Computed values

r²SCAN+rVV10 predicts that the band of the O-H stretch of hydrogen-bonded OH bonded to two Al (the lower in wavenumber of 2 such; 2 modes per cell) at the reacting site before the step O-SiMe3* + TiCl4 → O-TiCl3* + SiMe3Cl (earlier: SiMe3(NMe2) binds at O-H and loses NMe2 as HNMe2) on hydroxylated α-Al2O3(0001), with 15.3 bridging OH per nm² (1.4 nm² cell) has an average length of the stretching bonds of 0.973 Å, a bond-projected interatomic force constant in Cartesian coordinates of 43.9 eV/Å² and a H-bond length d(H···O) of 2.08 Å. PW6B95-D3(BJ)//ωB97X-D3(BJ) gives the gas-phase ligand exchange SiF2(CH3)2 + Al(CH3)3 → SiF(CH3)3 + Al(CH3)2F (remark: not checked against measurements) an enthalpic barrier at 298 K from infinitely separated reactants along the singlet reaction path of 50.4 kJ/mol. HSE06 predicts that a Zn-on-La substitution in hexagonal lanthanum oxide (charge 0, spin 1/2, about Cs symmetry, nucleus: La with 7 O at 2.31 to 2.70 Å, 2.7 Å from the atom with the most spin) (remark: a lower, rearranged state exists) has a Voronoi spin population of the atom of 0.011 electrons, a l = 0 projected spin population in the atom's PAW sphere of 0.001 electrons, a local p-channel spin population (PAW-sphere projection) of 0.009 electrons, an atomic d spin population ρ$_{d}$ (PAW sphere) of -0.002 electrons and a f-orbital spin population in the atom's PAW sphere of 0.003 electrons. RPBE//r²SCAN+rVV10 gives the removal of one surface atom as NH3(g) on (0001)-oriented GaN with OH (θ = 0.75) and H$_{2}$O (θ = 0.25) preadsorbed on separate top Ga atoms, plus HF adsorbed at an areal density of 7.6 × 10¹⁴ cm⁻² (1.05 nm² surface cell) (remark: not checked against measurements; a rebuilt layer, which a real surface needn't reach; an upper bound; the polar slab has an unscreened field; the starting surface has a lower form) a ΔE$_{rem}$ (minimum over sites found, any ligands supplied by the surface) of 1.02 eV. a mean-field microkinetic model on rev-vdW-DF2 (worse than guessing on published processes) gives thermal ALD of TaN on N-terminated ε-TaN(10$\bar{1}$1) from TaBr$_{5}$, then N$_{2}$H$_{4}$ (doses: 10 Pa for 2 s then 100 Pa for 10 s, with 5 s purges) (remark: this model missed its lab check; the model lacks some of a nitride's states, so a lack of growth may be false; no growth of TaN; that may be false, as this functional puts deposition too far uphill; the amount may depend on the film's assumed reach) a net N growth per cycle at 200 °C of 0.00 atoms/nm², a net Ta growth per cycle at 200 °C of 0.00 atoms/nm², a net N growth per cycle at 300 °C of 0.00 atoms/nm², a net Ta growth per cycle at 300 °C of 0.00 atoms/nm², a net N growth per cycle at 400 °C of -0.089 atoms/nm² and a net Ta growth per cycle at 400 °C of -0.089 atoms/nm². HSE06 ΔSCF gives a Si atom (bonded to 1 H at 1.51 Å, 1 O at 1.66 Å and 2 Si at 2.32 to 2.35 Å; bonded to the added H; 1.1 Å into the Si from the interface) at a regular Si-Si bond with added 2 H (charge +2; 0.6 Å into the Si from the interface) in a stack of Si$_{4}$O$_{5}$N$_{2}$ on (001) silicon (remark: atoms' shifts narrowly missed their lab check; one small model of the interface; the frozen core made Si's shifts 12% too large in test molecules) a ΔE$_{B}$(Si 2p) referenced to the mean E$_{B}$ inside the Si without the defect of 2.05 eV. LDA predicts that perovskite CaTiO3 with 4 Na for Ca and 4 Ta for Ti in 8 formula units (one quasi-random cell, stress-free, space group P1, pseudocubic axes a ≤ b ≤ c) (remark: not checked against measurements; the perovskite cell's tilts and polarity may come from its cation order; includes local shifts around the defects) has an avg. Ti polar shift ∥ a of 0.013 Å, a mean polar off-centring of titanium along the b axis of 0.056 Å and an average polar displacement of Ti along c of 0.073 Å. harmonic transition-state theory on optB88-vdW//rev-vdW-DF2 gives the reaction Si$_{3}$H$_{8}$* → SiH$_{3}$SiH$_{2}$* + SiH$_{3}$* on Si-terminated tetragonal WSi$_{2}$(112) precovered with 6.4 Br per nm² (surface cell area 1.24 nm²) (remark: the same calculation in rev-vdW-DF2 missed its lab check on clean surfaces' barriers; the surface itself rearranges; the layer has a lower arrangement that the search missed; the layer rearranges into a higher form than its reference, and a lower one may exist; DFT didn't follow the whole path) a log10 of the forward rate constant in s⁻¹ at 200 °C of -8.3, a log10 of the forward rate constant in s⁻¹ at 300 °C of -5.0 and a log10 of the forward rate constant in s⁻¹ at 400 °C of -2.7. r²SCAN-D4/SMD//B3LYP-D4 predicts that the aqueous oxidation of the Si-Si bond of SiH(OSiH3)(SiH3)-SiH3 (a cluster model of silicon's native oxide) by H2SO5 (1 mol dm⁻³ preassociated etchant, 3 further water molecules treated explicitly, oxidation in more than one elementary step) (remark: this method missed its lab check) has a Gibbs free energy of the reactant complex relative to the separated reactants at 25 °C of 30.0 kJ/mol, a free energy of TS1 (Si–O formation with H transfer) relative to the isolated reactants at 25 °C of 101.1 kJ/mol, a free energy of the adduct intermediate relative to the isolated reactants at 25 °C of 80.2 kJ/mol, a second transition-state free energy at 25 °C for silicon–oxygen bond formation with hydrogen transfer and cleavage of the Si–Si and O–O bonds, referenced to infinitely separated reactants of 71.9 kJ/mol and a ΔG of the product complex vs. separated reactants (25 °C) of -485.8 kJ/mol. r²SCAN+rVV10 predicts that SrO in the rock-salt structure with Mg occupying 2 of the 16 Sr sites in the cell (a single unstressed quasi-random cell) (remark: not checked against measurements) has a ΔE with respect to 0.875 SrO (rock salt) + 0.125 MgO (rock salt) of 185.9 meV per formula unit. RPBE on r²SCAN geometries predicts that Be solute in zirconium disilicide (space group Cmcm) (chemical potentials bounded by the elemental phases or spontaneous vacancy formation, competing compounds not considered) (remark: not checked against measurements) has an equilibrium activation energy for diffusion by the interstitial mechanism, relative to its most stable site (Zr-rich limit) of 3.83 eV and an equilibrium activation energy for diffusion by the interstitial mechanism, relative to its most stable site (Si-rich limit) of 3.00 eV. r²SCAN+rVV10 on rev-vdW-DF2 geometries gives an ordered monolayer of the amine C8H19N (R-NH2 → RNH2*, R = octyl) on clean rutile GeO$_{2}$(110) (remark: this kind of calculation missed its lab check; sensitive to the slab's thickness; at one density or more, not every molecule is bonded to the surface) a molecular areal density of lowest energy per molecule (candidates 2.8, 3.74 and 4.2) of 2.80 molecules/nm².